| crystal | functional | remark | ΔEr (each adsorbed species calculated separately) [eV] |
|---|---|---|---|
| SiHCl* → SiH* + Cl* on Ru(0001) | optB88-vdW//rev-vdW-DF2 | not checked against measurements | -0.46 |
| reaction of adsorbed AlH3Br with adsorbed MoO2Br to form adsorbed MoHO2Br and AlH2Br on Mo(110) | r2SCAN+rVV10//rev-vdW-DF2 | this method puts whole depositions too far uphill; a bond is so stretched that an adsorbate may be little more than its pieces | 0.05 |